Simulation summary

Bi5CsS8 (space group C2/m, No. 12), wavelength: 450, thickness: 1500, diameter: 30, bias: 3, gap: HSE06, bands: hse06
functional: HSE06, with r²SCAN's spin-orbit correction
computed band gap in the photodiode: 1.13 eV

lithium arsenide (space group P63/mmc, No. 194)
functional: HSE06+D3
formation energy: -0.88 eV per atom
lab value: formation enthalpy -340 kJ/mol

SnK2As2S6 (space group P-3, No. 147)
functional: r2SCAN
electronic permittivity by r2SCAN: 5.63

aluminum monoxycarbide (space group R-3m, No. 166)
functional: r2SCAN
magnetic moment: 0.00 μB per atom